orthorhombic Mg2PdO4 (No. 65) was studied in Meep, on r2SCAN with the gap of HSE06, where its wire-grid extinction ratio at 193 nm equals 21.6 dB and its wire-grid transmittance at 193 nm equals 28 %.

Within Meep, on r2SCAN with the gap of HSE06, LiCrSb4O8 (P-4b2) (gap: HSE06, wavelength: 193, period: 100, width: 30, height: 150) is found to have a wire-grid extinction ratio at 193 nm of 38.1 dB and a wire-grid transmittance at 193 nm of 26 %.

orthorhombic Cd2ZnI6 (No. 68) was studied in Meep, on r2SCAN with the gap of HSE06, where its wire-grid extinction ratio at 193 nm equals 21.5 dB and its wire-grid transmittance at 193 nm equals 36 %.

Within Meep, on r2SCAN with the gap of HSE06, triclinic GaAl3S6 (No. 1) is found to have a wire-grid extinction ratio at 193 nm of 39.3 dB and a wire-grid transmittance at 193 nm of 16 %.

Within Meep, on r2SCAN+U with the gap of HSE06, wolframite-type NiMoO4 (P2/c) is found to have a wire-grid extinction ratio at 193 nm of 25.2 dB and a wire-grid transmittance at 193 nm of 28 %.

Within Meep, on r2SCAN+rVV10 with the gap of HSE06, rhombohedral Ca2TeIBr (No. 160) (gap: HSE06, wavelength: 193, period: 100, width: 30, height: 150) is found to have a wire-grid extinction ratio at 193 nm of 36.1 dB and a wire-grid transmittance at 193 nm of 24 %.

Within Meep, on r2SCAN with the gap of G0W0 from r2SCAN, cubic Pb2ScSbO6 (No. 205) (gap: G0W0, wavelength: 193, period: 100, width: 30, height: 150) is found to have a wire-grid extinction ratio at 193 nm of 36.4 dB and a wire-grid transmittance at 193 nm of 18 %.

Al4Ti3SnTa2Nb2O24 (Pm) was studied in Meep, on r2SCAN with the gap of HSE06, where its wire-grid extinction ratio at 193 nm equals 43.2 dB and its wire-grid transmittance at 193 nm equals 27 %.

Within Meep, on r2SCAN with the gap of HSE06, tetragonal Y2Ag6O2Br7Cl (No. 99) is found to have a wire-grid extinction ratio at 193 nm of 47.1 dB and a wire-grid transmittance at 193 nm of 28 %.

tetragonal ZnMnS2 (No. 122) was studied in Meep, on r2SCAN with the gap of HSE06, where its wire-grid extinction ratio at 193 nm equals 47.4 dB and its wire-grid transmittance at 193 nm equals 27 %.

trigonal Ca2VO3 (No. 164) was studied in Meep, on r2SCAN+U with the gap of HSE06, where its wire-grid extinction ratio at 193 nm equals 10.3 dB and its wire-grid transmittance at 193 nm equals 52 %.

triclinic Sn7Te2Cl10 (No. 1) was studied in Meep, on r2SCAN+rVV10 with the gap of HSE06, where its wire-grid extinction ratio at 193 nm equals 20.1 dB and its wire-grid transmittance at 193 nm equals 27 %.

monoclinic Mg5ZrTa2N8 (No. 12) was studied in Meep, on r2SCAN with the gap of HSE06, where its wire-grid extinction ratio at 193 nm equals 30.3 dB and its wire-grid transmittance at 193 nm equals 30 %.

orthorhombic CoRuP2 (No. 31) was studied in Meep, on r2SCAN, where its wire-grid extinction ratio at 193 nm equals 25.6 dB and its wire-grid transmittance at 193 nm equals 34 %.

Within Meep, on r2SCAN with the gap of HSE06, tetragonal Ge4SiO4TeSe5 (No. 81) is found to have a wire-grid extinction ratio at 193 nm of 49.0 dB and a wire-grid transmittance at 193 nm of 27 %.

CdZn2TeIBr3 (Imm2) was studied in Meep, on r2SCAN with the gap of HSE06, where its wire-grid extinction ratio at 193 nm equals 46.4 dB and its wire-grid transmittance at 193 nm equals 27 %.